{"formula": "In2SiGeO7", "sg": "Cm", "xc": "PBEsol+D3(BJ)", "remark": "doubtful: it includes the strain energy of another functional's geometry", "energy of mixing from In2Ge2O7 and In2Si2O7 in the C2/m structure [meV/atom]": 2.706}